DFT results

With HSE06 on r2SCAN geometries, we obtain for an O atom (bonded to 2 Ga and 1 Zn at 1.84 to 1.97 Å) in a-Ga-Zn-O (cation ratio Ga:Zn = 1:1) (defect-free quenched configuration #7) (remark: such values missed their lab check; a learned potential made the glass) a C_Q (e²qQ/h) of ¹⁷O of 4.69 MHz.

Calculations on an O atom (bonded to 2 Ga and 1 Zn; 3.05 Å from the defect) at interstitial H (charge -1; as H on metal; nearest metals Ga at 1.5 Å, Ga at 2.4 Å, Ga at 2.6 Å, Ga at 3.0 Å and Ga at 3.1 Å) in a-Ga-Zn-O (cation ratio Ga:Zn = 5:1) with LAK on r2SCAN geometries (remark: such values missed their lab check; a learned potential made the glass; usually not the lowest form at this charge) yield a C_Q (e²qQ/h) of ¹⁷O of 5.40 MHz.

Calculations on an O atom (neighbours Ga at 1.81 Å (which has 4 O), Ga at 1.91 Å (5 O), In at 2.18 Å (7 O); 3.74 Å from the defect) at an O vacancy holding one H (charge -1; as H on metal; the missing O was bonded to 1 In and 2 Ga; nearest metals In at 1.7 Å, Ga at 1.9 Å, Ga at 2.4 Å, In at 3.2 Å and Ga at 3.4 Å) in amorphous In-Ga oxide (In:Ga = 2:1) with LAK on r2SCAN geometries (remark: such values missed their lab check; a learned potential made the glass; it may ionize in a larger cell; metals trap two of the electrons, and in HSE06 such forms are almost never as stable as charge +1) yield a C_Q (e²qQ/h) of ¹⁷O of 5.04 MHz and an asymmetry ηQ of the quadrupole coupling tensor of 0.82.

Calculations on an O atom (bonded to 1 Ga and 2 Zn; 3.80 Å from the defect) at an O vacancy holding two H (charge +2; as one H on metal and a hydroxyl; the missing O was bonded to 2 In and 1 Ga; nearest metals In at 2.0 Å, In at 2.1 Å, Ga at 2.8 Å, Ga at 3.0 Å and Ga at 3.4 Å) in amorphous In-Ga-Zn-O (In:Ga:Zn = 3:2:1) with LAK on r2SCAN geometries (remark: such values missed their lab check; a learned potential made the glass) yield a C_Q (e²qQ/h) of ¹⁷O of 5.00 MHz.

Calculations on an O atom (bonded to 2 Ga and 1 Zn; 3.37 Å from the defect) at interstitial H (charge -1; as a hydroxyl; nearest metals Ga at 2.3 Å, Zn at 2.5 Å, Zn at 2.8 Å, Ga at 2.9 Å and In at 2.9 Å) in amorphous In-Ga-Zn oxide (In:Ga:Zn = 2:3:1) with LAK on r2SCAN geometries (remark: such values missed their lab check; a learned potential made the glass; it may ionize in a larger cell; metals trap two of the electrons, and in HSE06 such forms are almost never as stable as charge +1) yield a C_Q (e²qQ/h) of ¹⁷O of 5.61 MHz.

With HSE06 on r2SCAN geometries, we obtain for an O atom (neighbours Ga at 1.83 Å (which has 4 O), Ga at 1.97 Å (5 O), In at 2.07 Å (4 O); 2.43 Å from the defect) at an O vacancy holding one H (charge +1; as H on metal; the missing O was bonded to 1 In and 2 Ga; nearest metals Ga at 1.7 Å, In at 2.2 Å, Ga at 2.8 Å, Ga at 3.0 Å and Ga at 3.3 Å) in a-In-Ga-O (cation ratio In:Ga = 1:5) (remark: such values missed their lab check; a learned potential made the glass; includes a lasting rearrangement of the glass) a C_Q (e²qQ/h) of ¹⁷O of 5.87 MHz and an asymmetry ηQ of the quadrupole coupling tensor of 0.60.

With r2SCAN, we obtain for an O atom (bonded to 1 In and 3 Zn; 3.27 Å from the defect) at an O vacancy (charge 0; the missing O was bonded to 3 In and 1 Zn; nearest metals In at 2.0 Å, In at 2.2 Å, In at 2.5 Å, Zn at 3.3 Å and In at 3.5 Å) in a-In-Zn-O (cation ratio In:Zn = 5:1) (remark: such values missed their lab check; a learned potential made the glass; it may ionize in a larger cell) a C_Q (e²qQ/h) of ¹⁷O of 2.75 MHz and an asymmetry ηQ of the quadrupole coupling tensor of 0.82.

Calculations on an O atom (of a hydroxyl; neighbours Zn at 2.00 Å (which has 4 O), Zn at 2.06 Å (4 O), Zn at 2.11 Å (4 O); H at 0.987 Å; 0.99 Å from the defect) at interstitial H (charge +1; as a hydroxyl; nearest metals Zn at 2.4 Å, Zn at 2.4 Å, Zn at 2.7 Å, In at 2.8 Å and Ga at 2.9 Å) in low-density amorphous InGaZnO4 (5.24 g/cm³) with LAK on r2SCAN geometries (remark: such values missed their lab check; a learned potential made the glass; includes a lasting rearrangement of the glass) yield a C_Q (e²qQ/h) of ¹⁷O of -5.11 MHz and an asymmetry ηQ of the quadrupole coupling tensor of 0.40.